PBEsol, harmonic run on CrB-type ScSi finished: lowest Γ-point optical phonon frequency (PBEsol, negative if imaginary) = 190 cm-1, highest Γ-point phonon frequency without LO-TO splitting (PBEsol) = 399 cm-1, PBEsol frequency of the softest cell-doubling mode (negative values denote imaginary modes) = 92 cm-1, GGA-PBEsol frequency of the leading phonon instability (negative, 0 if absent) = 0 cm-1, maximum lattice vibrational frequency at the PBEsol level = 405 cm-1, average phonon frequency (PBEsol) = 257 cm-1
PBEsol, harmonic run on LiSrPtSb (F-43m) finished: lowest Γ-point optical phonon frequency (PBEsol, negative if imaginary) = 53 cm-1, highest Γ-point phonon frequency without LO-TO splitting (PBEsol) = 262 cm-1, PBEsol frequency of the softest cell-doubling mode (negative values denote imaginary modes) = -20 cm-1, GGA-PBEsol frequency of the leading phonon instability (negative, 0 if absent) = -30 cm-1, maximum lattice vibrational frequency at the PBEsol level = 282 cm-1